Computed values

| formula | symmetry | theory | result |
|---|---|---|---|
| hexagonal Pt3Hf7 | P63mc | r2SCAN meta-GGA | nearest neighbours (Hf–Pt) 2.67 Å |
| La3Pt6Ga2 | Im-3m | r2SCAN meta-GGA | energy of formation -1.04 eV/atom |
| YNiGaAl3 | Cmcm | r2SCAN meta-GGA | electrons per atom (filled shells, Y 4d) 2.4; band centre from the Fermi level (filled shells, Y 4d) -2.54 eV; electrons per atom (filled shells, Ni 3d) 8.9; band centre from the Fermi level (filled shells, Ni 3d) -2.52 eV; electrons per atom (filled shells, Ga 4s) 1.1; band centre from the Fermi level (filled shells, Ga 4s) -6.56 eV |
| orthorhombic CrEu2O3 | Immm | r2SCAN+U | states at the Fermi level per eV per atom of its element (Eu 5d) 0.091; states at the Fermi level per eV per atom of its element (Eu 4f) 1.76; states at the Fermi level per eV per atom of its element (Cr 3d) 0.17; states at the Fermi level per eV per atom of its element (O 2p) 0.044 |
| tetragonal SnZnAg4 | P4/mmm | r2SCAN meta-GGA | electrons per atom (filled shells, Ag 4d) 9.9; band centre from the Fermi level (filled shells, Ag 4d) -4.98 eV; electrons per atom (filled shells, Zn 3d) 10; band centre from the Fermi level (filled shells, Zn 3d) -7.79 eV; electrons per atom (filled shells, Sn 5s) 1.6; band centre from the Fermi level (filled shells, Sn 5s) -7.08 eV |
| tetragonal Pd5FeSe | P4/mmm | r2SCAN meta-GGA | electrons per atom (filled shells, Fe 3d) 6.3; band centre from the Fermi level (filled shells, Fe 3d) -4.29 eV; electrons per atom (filled shells, Pd 4d) 9.3; band centre from the Fermi level (filled shells, Pd 4d) -3.12 eV; electrons per atom (filled shells, Se 4p) 4.3; band centre from the Fermi level (filled shells, Se 4p) -5.48 eV |
| monoclinic La6AsP5 | C2/m | r2SCAN+rVV10 | elastic constant (C46) 17.8 GPa |
| CuAu8In2 | Immm | r2SCAN meta-GGA | quadrupole coupling size (In) 115 MHz; highest NQR line (In) 18.6 MHz |
| tetragonal FeMg2F6 | P42/mnm | r2SCAN+U | bulk modulus 107 GPa |
| monoclinic In3K2CsCl6 | C2/m | r2SCAN+rVV10 | calculated band gap 2.74 eV |
| monoclinic In4Y3La2 | P21/c | r2SCAN meta-GGA | bulk modulus 55 GPa |
| orthorhombic Fe4Tm3Ge4 | Immm | r2SCAN meta-GGA | net moment without 4f moments 0.00 μB per formula unit |
| monoclinic Au4Ag7Sb | C2/m | r2SCAN meta-GGA | states at the Fermi level 0.26 per eV per atom |
| monoclinic Fe2CaI8 | C2/m | r2SCAN+U+rVV10 | Neel temperature 45 K; mean field temperature 77 K; Curie Weiss temperature -116 K; magnon bandwidth 9.4 meV; fastest magnon speed 5.1 km/s; slowest magnon speed 2.2 km/s |
| Mg3P2 | Ia-3 | r2SCAN meta-GGA | bulk modulus 62 GPa |
| tetragonal ZnPtSr | P4/nmm | r2SCAN meta-GGA | states at the Fermi level 0.23 per eV per atom |